When CaIrRhO6 (calcium iridium rhodium oxide) in No. 149 (at the lattice parameters of BaIrRhO6) is calculated with DFT (r2SCAN) (remark: without LO-TO splitting), the top optical phonon is 628 cm-1.
When Sc3S4 (scandium sulfide) in No. 139 (ε_biax = +0.8% in the (100) plane) is calculated with DFT-PBEsol, the volume is 19.2 Å³/atom.
When LaCuAl5 intermetallic in No. 123 is calculated with DFT (r2SCAN), the phonon-limited resistivity at 300 K is 21.0 μΩ cm.
When Al3PAs2 in No. 156 is calculated with PET-OMAD-S (machine-learned potential), the bulk modulus is 72 GPa.
We ran hybrid DFT (HSE06) on Nb4Rh intermetallic in No. 87 and found that its density of states within about 0.2 eV of the Fermi level is 0.515 states/eV per atom.
We ran DFT-PBEsol on HfS2 (hafnium sulfide) in No. 227 and found that its volume is 22.0 Å³/atom.
When NiAs-type ScTe in P63/mmc (+3% uniaxial strain along [11-20], other dimensions held) is calculated with PET-MAD-S 1.6 (machine-learned potential), the energy relative to the unstrained cell is 6.328 meV/atom and the uniaxial stress, positive in tension is 2.527 GPa.
We ran DFT (r2SCAN) on NbV7Ru4 intermetallic in No. 8 and found that its bulk modulus is 245 GPa.
We ran SevenNet-l3i5 (machine-learned potential) on LiYS2 in I41/amd (-1.6% biaxial strain in the (001) plane) and found that its energy relative to the unstrained cell is 5.681 meV/atom and its mean in-plane stress, positive in tension is -2.818 GPa.
We ran DFT (r2SCAN) on Ge5Si in No. 4 and found that its computed smallest direct gap is 0.895 eV.
When CaTi2Cu3 in P4/mmm (on the lattice of CaTi2Ir3) is calculated with DFT (LDA), the net moment is 0.10 μB/atom.
We ran DFT-PBEsol on hexagonal Sc3In and found that its lowest optical phonon at the zone centre (negative if imaginary) is 87.29 cm⁻¹.
When Cs2SeS2 in No. 36 is calculated with PET-OMat-S (machine-learned potential), the bulk modulus is 11 GPa.
When Ir5In intermetallic in No. 189 is calculated with DFT (LDA), the density of states within about 0.2 eV of the Fermi level is 0.913 states/eV per atom.
When Sr8Sb3As in Amm2 is calculated with DFT (r2SCAN), the density is 4.306 g/cm³, the mean distance to the nearest neighbour is 3.302 Å, the lattice constant a is 7.080 Å, the lattice constant b is 7.080 Å, the lattice constant c is 17.56 Å and the mean distance from Sb to its 9 nearest neighbours is 3.520 Å.
We ran SevenNet-0 (machine-learned potential) on Hg3ZnS3Te in Pm (remark: without LO-TO splitting) and found that its top optical phonon is 251 cm-1.
When alpha-cristobalite SiO2 is calculated with HSE06+BSE, the binding energy of the lowest direct exciton is 1.328 eV and the refractive index at 589 nm with excitons is 1.544. As measured, it has a refractive index of 1.484 (low-cristobalite, at 589 nm, 298 K, synthetic, mean index, white light, immersion). As measured, SiO2 (α-quartz, P3121) has an exciton binding energy of 0.6 eV (single crystal, approximate, absorption edge minus first exciton peak).
We ran LAK on ordered Si0.5Sn0.5 in No. 186 (ε_biax = -2% in the (0001) plane) and found that its computed band gap is 0.95 eV.
When Mn2AlB2 MAB phase (ε_biax = +2% in the (001) plane) is calculated with DFT (r2SCAN), the lowest optical phonon at the zone centre (negative if imaginary) is 212.1 cm⁻¹.
We ran rVV10 on WTiSe3Te in No. 156 (ε_biax = -1.5% in the (0001) plane) and found that its strain normal to the (0001) plane is 0.833 %.
We ran PET-OMAD-S (machine-learned potential) on Y3AlO (yttrium aluminum oxide) in No. 221 (remark: without LO-TO splitting) and found that its top optical phonon is 445 cm-1.
When YRuZnSi2 (yttrium ruthenium zinc silicide) in No. 119 is calculated with DFT-PBEsol, the density of states within about 0.2 eV of the Fermi level is 0.743 states/eV per atom, the shear modulus (Hill average) is 58.76 GPa, the Young's modulus (Hill average) is 154.5 GPa, the elastic constant C11 is 191.3 GPa, the elastic constant C12 is 87.65 GPa and the elastic constant C13 is 122.3 GPa.
We ran DFT (r2SCAN) on BeZnS2 in P-4m2 (+1.5% biaxial strain in the (001) plane) and found that its energy relative to the unstrained cell is 2.823 meV/atom and its mean in-plane stress, positive in tension is 1.867 GPa.
We ran DFT-PBEsol on Mg3Rh2PdIn3 intermetallic in No. 189 and found that its elastic constant C33 is 131.8 GPa, its elastic constant C44 is 43.39 GPa, its Poisson's ratio (Hill average) is 0.322, its longitudinal speed of sound in a polycrystal is 4.535 km/s, its transverse speed of sound in a polycrystal is 2.323 km/s and its elastic Debye temperature is 298.9 K.